Formula  Space group  Functional  Remark  Energy of mixing from La4AlSbSe2 and La4AlSbS2 in the P2/m structure [meV/atom]
La4AlSbSeS  P-1  HSE12s  doubtful: it includes the strain energy of another functional's geometry  4.623